hexagonal Co(10-10) covered by tetragonal LaOCl(001) was studied in r²SCAN+rVV10 (remark: an idealized interface; this method failed its lab check), where its inverse interface capacitance with frozen ions equals -1.1 m²/F and its added equivalent oxide thickness with frozen ions equals -0.4 Å. rock-salt MgO(100) covered by rhombohedral CuGaO2(01-12) was studied in r²SCAN+rVV10, where its work of separation equals 1.54 J/m², its shortest distance across equals 1.98 Å and its interface dipole equals 1.78 eV. crystalline Ta3HfN4 on amorphous HfSiO4 was studied in r²SCAN with HSE06 band edges (remark: a learned potential made the glass; doubtful), where its hole barrier equals 4.156 eV. P4/mbm Mo3B2(110) on P-3m1 HfS2(0001) was studied in r²SCAN+rVV10 (remark: this method failed a lab check: work of separation), where its work of separation equals 1.61 J/m². Within DFT-r2SCAN, ScB2 on AlGaN2(0001) is found to have an interface energy of -0.98 J/m². a substitutional Te impurity (Ge or Si site) at the Si0.5Ge0.5-on-Si(110) interface (1.19×10¹⁴/cm²) was studied in DFT-r2SCAN (remark: the alloy is an ordered stand-in), where its segregation energy (from the interior of Si) equals -0.02 eV, its segregation energy (from the interior of Si0.5Ge0.5) equals 0.00 eV and its partition energy (inside Si0.5Ge0.5 less inside Si) equals -0.02 eV. monolayer WS2 on Ga(010) was studied in r²SCAN+rVV10 with HSE06 band edges (remark: this method failed a lab check: a barrier's change between two contacts, against spectra), where its electron barrier equals 0.696 eV and its hole barrier equals 1.37 eV. Pm-3m TiRu(110) on F-43m AlP(110) was studied in r²SCAN+rVV10 (remark: this method failed a lab check: work of separation), where its work of separation equals 2.96 J/m².